Task: estimate the DFT-PBEsol result for monoclinic Co2PdPtNi8 (C2/m) (remark: doubtful: it relaxed to a cell whose proportions differ from the given one's by over 8%).
Answer: mixing enthalpy with respect to Cmmm CoPdNi4 and Cmmm CoPtNi4 -2.041 meV atom⁻¹, ν_VRH 0.296, longitudinal wave velocity of the polycrystalline aggregate 5.848 km s⁻¹, transverse wave speed c_T in a polycrystalline solid 3.149 km s⁻¹ and Debye temperature from elastic constants 467.3 K